With HSE06, we obtain for α-ThSi2-type LaSi2 in I41/amd a V/N of 21.7 Å³/atom.
Calculations on Hf3Ge3N8 in R-3m with PBEsol yield a lowest optical phonon frequency at Γ (imaginary shown as negative) of 88.81 cm^-1, a mean high-frequency relative permittivity of 8.713, a long-wavelength index of refraction (isotropic average) of 2.952 and a n_e − n_o of -0.005.